DFT results

Formula	Space group	Functional	Remark	Bulk over shear modulus	Longitudinal sound speed [km/s]	Transverse sound speed [km/s]	Mean sound speed [km/s]	Debye temperature [K]	Minimum lattice thermal conductivity [W/(m K)]
Y₄PdPt₃	Pm	r²SCAN	metallic, and in good metals electrons carry most of the heat	3.13	3.91	1.85	2.08	221	0.54